I4/mmm Pt2Si(101) on R-3 ZnPtF6(01-12) by r2SCAN+rVV10 (remark: this method failed a lab check: work of separation) -> work of interfacial separation 0.599 J/m²
V<sub>2</sub>AlC(0001) on a MoC(11-20) substrate by r2SCAN+rVV10 -> work of interfacial separation 5.97 J/m², closest atomic contact across the interface 2.20 angstrom, ΔΦ (V<sub>2</sub>AlC relative to MoC) 0.618 eV